First-principles data

Task: estimate the transition-state theory on r²SCAN+rVV10 result for the etch step *Al + *OH + HF(g) + HF(g) → *Al-F + HF(g) + H2O(g) (HF turning OH into H2O, with a second HF as the proton's relay) on hydroxylated α-Al2O3(1-102), with 4.1 terminal OH and 4.1 bridging OH per nm² (1.22 nm² cell) (remark: not checked against measurements; a higher saddle may lie on the way; a lower path may exist; the products lie above the transition state; the saddle covers only a later part of the step).
Answer: log10 rate constant for passage from the start of the path through the transition state (s⁻¹, T = 25 °C) 2.2, log10 rate constant for passage from the start of the path through the transition state (s⁻¹, T = 250 °C) 6.9 and log10 rate constant for passage from the start of the path through the transition state (s⁻¹, T = 600 °C) 9.5

Q: What does transition-state theory on rev-vdW-DF2//r²SCAN+rVV10 give for the etch step (*Si)2(*SiF)SiF + HF(g) → (*Si)2SiF2 + *SiHF (HF breaking the Si-Si dimer bond; biaxially strained by +2%) on dimerized Si(100)-(2×1) with one terminal Si-F bond per dimer atom (lateral cell size: 1.23 nm²) (remark: r2SCAN+rVV10 missed its lab check on barriers)?
A: The common logarithm of the rate coefficient in s⁻¹ for crossing the barrier from the adsorbed state at 25 °C is -10.9, the common logarithm of the rate coefficient in s⁻¹ for crossing the barrier from the adsorbed state at 250 °C is -0.9 and the common logarithm of the rate coefficient in s⁻¹ for crossing the barrier from the adsorbed state at 600 °C is 4.4.

Task: estimate the transition-state theory on rev-vdW-DF2//r²SCAN+rVV10 result for the ligand transfer F* + AlCl(CH3)2 → Cl* + AlF(CH3)2, which hands Cl to the added Al atom (originally bonded to 5 F) on α-AlF3(01-12) plus one AlF3 unit (in-plane supercell area: 1.92 nm2) (remark: r2SCAN+rVV10 missed its lab check on barriers; a higher saddle may lie on the way; a more strongly bound state lies off this path; the barrier may be largely the molecule's release from another site; the products lie above the transition state).
Answer: log10 of the unimolecular rate constant in s⁻¹ at 150 °C, adsorbed state to transition state -5.4, log10 of the unimolecular rate constant in s⁻¹ at 250 °C, adsorbed state to transition state -1.7 and log10 of the unimolecular rate constant in s⁻¹ at 350 °C, adsorbed state to transition state 0.9

Q: What does transition-state theory on rev-vdW-DF2//r²SCAN+rVV10 give for the reaction I* + H* → HI(g) (recombinative desorption) at two bonded surface atoms (Si-I and Ge-H) on (110)-oriented Si with an otherwise H-saturated surface (computational cell spanning 1.25 nm^2) (remark: r2SCAN+rVV10 missed its lab check on barriers; the products lie above the transition state; the saddle may be that of another motion)?
A: The barrier-crossing rate constant at 400 °C expressed as log10(k/s⁻¹) is -2.8, the barrier-crossing rate constant at 600 °C expressed as log10(k/s⁻¹) is 0.9, the barrier-crossing rate constant at 800 °C expressed as log10(k/s⁻¹) is 3.3 and the barrier-crossing rate constant at 1000 °C expressed as log10(k/s⁻¹) is 4.8.